DFT results

- RbHgTe [Imm2]: r²SCAN+rVV10 absorption cross section per unit volume of a small sphere in water from 400 to 700 nm 13 μm²/μm³, absorption cross section per unit volume of a small sphere in water from 700 to 1350 nm 4.9 μm²/μm³
- Y₂AgAu₃Al₄ [P4̄m2]: DFT (r2SCAN) absorption cross section per unit volume of a small sphere in water from 400 to 700 nm 24 μm²/μm³, absorption cross section per unit volume of a small sphere in water from 700 to 1350 nm 5.9 μm²/μm³
- Hf6PdGa2 [P-62m]: DFT (r2SCAN) absorption cross section per unit volume of a small sphere in water from 400 to 700 nm 13 μm²/μm³, absorption cross section per unit volume of a small sphere in water from 700 to 1350 nm 5.8 μm²/μm³
- Sr₆RhIr [C2/m]: r²SCAN+rVV10 absorption cross section per unit volume of a small sphere in water from 400 to 700 nm 34 μm²/μm³, absorption cross section per unit volume of a small sphere in water from 700 to 1350 nm 9.4 μm²/μm³
- Ca₂Pt₃AlSi₄ [P4̄m2]: DFT (r2SCAN) absorption cross section per unit volume of a small sphere in water from 400 to 700 nm 24 μm²/μm³, absorption cross section per unit volume of a small sphere in water from 700 to 1350 nm 6.6 μm²/μm³
- Sr₂Pd₃In [P6₃/mmc]: DFT (r2SCAN) absorption cross section per unit volume of a small sphere in water from 400 to 700 nm 22 μm²/μm³, absorption cross section per unit volume of a small sphere in water from 700 to 1350 nm 6.2 μm²/μm³
- LaPdGaGe₂ [I4̄m2]: DFT (r2SCAN) absorption cross section per unit volume of a small sphere in water from 400 to 700 nm 14 μm²/μm³, absorption cross section per unit volume of a small sphere in water from 700 to 1350 nm 4.8 μm²/μm³
- YPdAg₂ [I4/mmm]: DFT (r2SCAN) absorption cross section per unit volume of a small sphere in water from 400 to 700 nm 16 μm²/μm³, absorption cross section per unit volume of a small sphere in water from 700 to 1350 nm 6.3 μm²/μm³
- Dy3Se4 [I-43d]: DFT (r2SCAN) absorption cross section per unit volume of a small sphere in water from 400 to 700 nm 4.8 μm²/μm³, absorption cross section per unit volume of a small sphere in water from 700 to 1350 nm 11 μm²/μm³
- La3Pt2Au4 [C2/m]: DFT (r2SCAN) absorption cross section per unit volume of a small sphere in water from 400 to 700 nm 17 μm²/μm³, absorption cross section per unit volume of a small sphere in water from 700 to 1350 nm 7.9 μm²/μm³
- La₂Ni₅Si₃ [Ibam]: DFT (r2SCAN) absorption cross section per unit volume of a small sphere in water from 400 to 700 nm 22 μm²/μm³, absorption cross section per unit volume of a small sphere in water from 700 to 1350 nm 6.2 μm²/μm³
- Fe₅RhIr₂ [I4/mmm]: DFT (r2SCAN) absorption cross section per unit volume of a small sphere in water from 400 to 700 nm 11 μm²/μm³, absorption cross section per unit volume of a small sphere in water from 700 to 1350 nm 5.5 μm²/μm³
- Pt₃AgB [R3̄m]: DFT (r2SCAN) absorption cross section per unit volume of a small sphere in water from 400 to 700 nm 20 μm²/μm³, absorption cross section per unit volume of a small sphere in water from 700 to 1350 nm 4.4 μm²/μm³
- Mg₄Pd₂In [P6₃/mmc]: DFT (r2SCAN) absorption cross section per unit volume of a small sphere in water from 400 to 700 nm 16 μm²/μm³, absorption cross section per unit volume of a small sphere in water from 700 to 1350 nm 3.0 μm²/μm³
- LaPtAlGe₂ [I4mm]: DFT (r2SCAN) absorption cross section per unit volume of a small sphere in water from 400 to 700 nm 14 μm²/μm³, absorption cross section per unit volume of a small sphere in water from 700 to 1350 nm 4.9 μm²/μm³
- D019 ZrNi₃: DFT (r2SCAN) absorption cross section per unit volume of a small sphere in water from 400 to 700 nm 9.8 μm²/μm³, absorption cross section per unit volume of a small sphere in water from 700 to 1350 nm 2.4 μm²/μm³
- AuSn [Pnma]: DFT (r2SCAN) absorption cross section per unit volume of a small sphere in water from 400 to 700 nm 9.1 μm²/μm³, absorption cross section per unit volume of a small sphere in water from 700 to 1350 nm 2.4 μm²/μm³
- ordered CaNi₂Sn₁.₅Ge₀.₅ [P4̄m2]: DFT (r2SCAN) absorption cross section per unit volume of a small sphere in water from 400 to 700 nm 29 μm²/μm³, absorption cross section per unit volume of a small sphere in water from 700 to 1350 nm 5.3 μm²/μm³
- La2NiRh [Amm2]: DFT (r2SCAN) absorption cross section per unit volume of a small sphere in water from 400 to 700 nm 14 μm²/μm³, absorption cross section per unit volume of a small sphere in water from 700 to 1350 nm 4.5 μm²/μm³
- Ba₂Ni₃CuSi₂ [P3m1]: DFT (r2SCAN) absorption cross section per unit volume of a small sphere in water from 400 to 700 nm 28 μm²/μm³, absorption cross section per unit volume of a small sphere in water from 700 to 1350 nm 6.5 μm²/μm³
- Zr₄RhIr [I422]: DFT (r2SCAN) absorption cross section per unit volume of a small sphere in water from 400 to 700 nm 14 μm²/μm³, absorption cross section per unit volume of a small sphere in water from 700 to 1350 nm 4.9 μm²/μm³
- CaRh₃Ge₆ [Cmcm]: DFT (r2SCAN) absorption cross section per unit volume of a small sphere in water from 400 to 700 nm 13 μm²/μm³, absorption cross section per unit volume of a small sphere in water from 700 to 1350 nm 5.7 μm²/μm³
- HfZrMoPt [P4mm]: DFT (r2SCAN) absorption cross section per unit volume of a small sphere in water from 400 to 700 nm 12 μm²/μm³, absorption cross section per unit volume of a small sphere in water from 700 to 1350 nm 4.5 μm²/μm³
- Ti₃Mn₂Ga [P4/mmm]: DFT (r2SCAN) absorption cross section per unit volume of a small sphere in water from 400 to 700 nm 7.3 μm²/μm³, absorption cross section per unit volume of a small sphere in water from 700 to 1350 nm 2.9 μm²/μm³
- Sc6WBi2 [P-62m]: DFT (r2SCAN) absorption cross section per unit volume of a small sphere in water from 400 to 700 nm 14 μm²/μm³, absorption cross section per unit volume of a small sphere in water from 700 to 1350 nm 3.9 μm²/μm³
- Pr2MoC2 [P42/mnm]: DFT (r2SCAN) absorption cross section per unit volume of a small sphere in water from 400 to 700 nm 15 μm²/μm³, absorption cross section per unit volume of a small sphere in water from 700 to 1350 nm 5.4 μm²/μm³
- VRh₆Ga [P4/mmm]: DFT (r2SCAN) absorption cross section per unit volume of a small sphere in water from 400 to 700 nm 6.9 μm²/μm³, absorption cross section per unit volume of a small sphere in water from 700 to 1350 nm 2.2 μm²/μm³
- PdCuAu₂ [P4/mmm]: DFT (r2SCAN) absorption cross section per unit volume of a small sphere in water from 400 to 700 nm 23 μm²/μm³, absorption cross section per unit volume of a small sphere in water from 700 to 1350 nm 4.2 μm²/μm³
- Ca₂LaSi₄ [Immm]: DFT (r2SCAN) absorption cross section per unit volume of a small sphere in water from 400 to 700 nm 14 μm²/μm³, absorption cross section per unit volume of a small sphere in water from 700 to 1350 nm 9.1 μm²/μm³
- Ca2AgAu4Zn3 [P-4m2]: DFT (r2SCAN) absorption cross section per unit volume of a small sphere in water from 400 to 700 nm 28 μm²/μm³, absorption cross section per unit volume of a small sphere in water from 700 to 1350 nm 2.9 μm²/μm³
- URh₂B₂C [I4/mmm]: DFT (r2SCAN) absorption cross section per unit volume of a small sphere in water from 400 to 700 nm 13 μm²/μm³, absorption cross section per unit volume of a small sphere in water from 700 to 1350 nm 4.0 μm²/μm³
- Ho₂OsB₆ [Pbam]: DFT (r2SCAN) absorption cross section per unit volume of a small sphere in water from 400 to 700 nm 9.4 μm²/μm³, absorption cross section per unit volume of a small sphere in water from 700 to 1350 nm 3.2 μm²/μm³